First-principles data

compound; symmetry; experiment; method; elastic constant C44 [GPa]
fluorite-type CoSi2; Fm-3m; C44 84 GPa (single crystal, 298 K, ultrasonic); optB88-vdW; 79.72